First-principles data

At the PBEsol on r2SCAN geometries level, dissolved Ir in Ta2C (P-3m1) (rich limits set by the pure elements or spontaneous vacancies, ignoring other compounds) (remark: the same calculation in r2SCAN missed its lab check; this route is in doubt) shows an equilibrium activation energy of diffusion by Ta vacancies, from its most stable site (Ta-rich) of 7.69 eV and an equilibrium activation energy of diffusion by Ta vacancies, from its most stable site (C-rich) of 6.69 eV.